{"compound": "Li2NiO3", "space_group": "C2/m", "method": "hybrid DFT (HSE06)", "HSE06 hole complexity factor": 3.7, "mh* in the lightest direction (HSE06) [m_e]": 2.64, "largest eigenvalue of the HSE06 hole effective mass tensor [m_e]": 5.73, "HSE06 minimum direct VB1–VB2 splitting near the VBM [eV]": 0.02, "assured HSE06 complexity factor for holes": 2.4, "assured m*_DOS,h (HSE06) [m_e]": 4.02}
{"compound": "In2TeS2", "space_group": "I4_1md", "method": "hybrid DFT (HSE06)", "HSE06 hole complexity factor": 0.6, "mh* in the lightest direction (HSE06) [m_e]": 1.74, "largest eigenvalue of the HSE06 hole effective mass tensor [m_e]": 2.95, "HSE06 minimum direct VB1–VB2 splitting near the VBM [eV]": 0.14, "assured HSE06 complexity factor for holes": 0.6, "assured m*_DOS,h (HSE06) [m_e]": 1.08}
{"compound": "Ag2TeO3", "space_group": "P2_1/c", "method": "hybrid DFT (HSE06)", "HSE06 hole complexity factor": 0.9, "mh* in the lightest direction (HSE06) [m_e]": 1.97, "largest eigenvalue of the HSE06 hole effective mass tensor [m_e]": 5.13, "HSE06 minimum direct VB1–VB2 splitting near the VBM [eV]": 0.03, "assured HSE06 complexity factor for holes": 0.9, "assured m*_DOS,h (HSE06) [m_e]": 2.77}
{"compound": "defect chalcopyrite Ga2ZnTe4", "method": "hybrid DFT (HSE06)", "HSE06 hole complexity factor": 1.1, "mh* in the lightest direction (HSE06) [m_e]": 0.52, "largest eigenvalue of the HSE06 hole effective mass tensor [m_e]": 0.53, "HSE06 minimum direct VB1–VB2 splitting near the VBM [eV]": 0.03, "assured HSE06 complexity factor for holes": 1.1, "assured m*_DOS,h (HSE06) [m_e]": 0.57}
{"compound": "chalcopyrite SnCdP2", "space_group": "I-42d", "method": "hybrid DFT (HSE06)", "HSE06 hole complexity factor": 1.0, "mh* in the lightest direction (HSE06) [m_e]": 0.35, "largest eigenvalue of the HSE06 hole effective mass tensor [m_e]": 0.51, "HSE06 minimum direct VB1–VB2 splitting near the VBM [eV]": 0.06, "assured HSE06 complexity factor for holes": 1.0, "assured m*_DOS,h (HSE06) [m_e]": 0.44}
{"compound": "GaCuSeS", "space_group": "I2_12_12_1", "method": "hybrid DFT (HSE06)", "HSE06 hole complexity factor": 1.1, "mh* in the lightest direction (HSE06) [m_e]": 0.63, "largest eigenvalue of the HSE06 hole effective mass tensor [m_e]": 0.86, "HSE06 minimum direct VB1–VB2 splitting near the VBM [eV]": 0.03, "assured HSE06 complexity factor for holes": 1.1, "assured m*_DOS,h (HSE06) [m_e]": 0.78}
{"compound": "BaTe3O7", "space_group": "P2_1/c", "method": "hybrid DFT (HSE06)", "HSE06 hole complexity factor": 1.2, "mh* in the lightest direction (HSE06) [m_e]": 11.39, "largest eigenvalue of the HSE06 hole effective mass tensor [m_e]": 23.34, "HSE06 minimum direct VB1–VB2 splitting near the VBM [eV]": 0.00, "assured HSE06 complexity factor for holes": 1.2, "assured m*_DOS,h (HSE06) [m_e]": 10.25}
{"compound": "CdBeSi2P4", "space_group": "I-4", "method": "hybrid DFT (HSE06)", "HSE06 hole complexity factor": 1.5, "mh* in the lightest direction (HSE06) [m_e]": 0.53, "largest eigenvalue of the HSE06 hole effective mass tensor [m_e]": 0.53, "HSE06 minimum direct VB1–VB2 splitting near the VBM [eV]": 0.05, "assured HSE06 complexity factor for holes": 1.5, "assured m*_DOS,h (HSE06) [m_e]": 0.69}
{"compound": "Al3CuAs2Se2", "space_group": "P-4m2", "method": "hybrid DFT (HSE06)", "HSE06 hole complexity factor": 1.0, "mh* in the lightest direction (HSE06) [m_e]": 0.70, "largest eigenvalue of the HSE06 hole effective mass tensor [m_e]": 1.12, "HSE06 minimum direct VB1–VB2 splitting near the VBM [eV]": 0.06, "assured HSE06 complexity factor for holes": 1.0, "assured m*_DOS,h (HSE06) [m_e]": 0.79}
{"compound": "In5S5Cl", "space_group": "P2_1/m", "method": "hybrid DFT (HSE06)", "HSE06 hole complexity factor": 1.7, "mh* in the lightest direction (HSE06) [m_e]": 0.65, "largest eigenvalue of the HSE06 hole effective mass tensor [m_e]": 2.42, "HSE06 minimum direct VB1–VB2 splitting near the VBM [eV]": 0.25, "assured HSE06 complexity factor for holes": 1.7, "assured m*_DOS,h (HSE06) [m_e]": 1.70}
{"compound": "Ba2OTe", "space_group": "P4/nmm", "method": "hybrid DFT (HSE06)", "HSE06 hole complexity factor": 2.3, "mh* in the lightest direction (HSE06) [m_e]": 0.70, "largest eigenvalue of the HSE06 hole effective mass tensor [m_e]": 1.24, "HSE06 minimum direct VB1–VB2 splitting near the VBM [eV]": 0.01, "assured HSE06 complexity factor for holes": 2.3, "assured m*_DOS,h (HSE06) [m_e]": 1.41}
{"compound": "SnK2P2S6", "space_group": "P-3", "method": "hybrid DFT (HSE06)", "HSE06 hole complexity factor": 2.4, "mh* in the lightest direction (HSE06) [m_e]": 1.23, "largest eigenvalue of the HSE06 hole effective mass tensor [m_e]": 21.63, "HSE06 minimum direct VB1–VB2 splitting near the VBM [eV]": 0.25, "assured HSE06 complexity factor for holes": 2.2, "assured m*_DOS,h (HSE06) [m_e]": 2.64}
{"compound": "AlZnON", "space_group": "Pmc2_1", "method": "hybrid DFT (HSE06)", "HSE06 hole complexity factor": 1.8, "mh* in the lightest direction (HSE06) [m_e]": 0.85, "largest eigenvalue of the HSE06 hole effective mass tensor [m_e]": 1.49, "HSE06 minimum direct VB1–VB2 splitting near the VBM [eV]": 0.21, "assured HSE06 complexity factor for holes": 1.0, "assured m*_DOS,h (HSE06) [m_e]": 1.04}
{"compound": "10H-ZnS", "space_group": "P6_3mc", "method": "hybrid DFT (HSE06)", "HSE06 hole complexity factor": 1.2, "mh* in the lightest direction (HSE06) [m_e]": 1.21, "largest eigenvalue of the HSE06 hole effective mass tensor [m_e]": 1.33, "HSE06 minimum direct VB1–VB2 splitting near the VBM [eV]": 0.00, "assured HSE06 complexity factor for holes": 1.2, "assured m*_DOS,h (HSE06) [m_e]": 1.40}
{"compound": "SnCdRb2O4", "space_group": "I-4", "method": "hybrid DFT (HSE06)", "HSE06 hole complexity factor": 0.9, "mh* in the lightest direction (HSE06) [m_e]": 1.72, "largest eigenvalue of the HSE06 hole effective mass tensor [m_e]": 3.29, "HSE06 minimum direct VB1–VB2 splitting near the VBM [eV]": 0.32, "assured HSE06 complexity factor for holes": 0.9, "assured m*_DOS,h (HSE06) [m_e]": 2.40}
{"compound": "LiBeP", "space_group": "P4/nmm", "method": "hybrid DFT (HSE06)", "HSE06 hole complexity factor": 8.3, "mh* in the lightest direction (HSE06) [m_e]": 0.31, "largest eigenvalue of the HSE06 hole effective mass tensor [m_e]": 0.91, "HSE06 minimum direct VB1–VB2 splitting near the VBM [eV]": 0.04, "assured HSE06 complexity factor for holes": 6.4, "assured m*_DOS,h (HSE06) [m_e]": 1.37}